When a freestanding 0.96 nm thick membrane with (100) surface orientation, made of cubic iridium (Ir) in Fm-3m, #225 (5 atomic layers, 300 K, current along [011]) is calculated with PBEsol + non-self-consistent spin-orbit coupling on rescaled r2SCAN geometries (remark: not checked against measurements), the width-normalised Sharvin conductance GSh/W is 18.0 G₀/nm, the area-normalized ballistic conductance is 1.45 ×10¹⁵ S/m², the ballistic conductance per unit area normalised by its bulk value is 0.749 and the σ/σ_bulk in the constant relaxation time approximation with τ = τ_bulk is 0.587.